r²SCAN gives ZrVAl [P4mm] a formation energy per atom of -0.28 eV atom⁻¹.